Calculations on ordered PbZr₀.₅Ti₀.₅O₃ in Amm2 (under biaxial strain of +1.5% in the (001) plane) with PBEsol yield a d_max from Pb to its first coordination shell of 3.027 Å and a strain along the (001) plane normal of -1.889 %.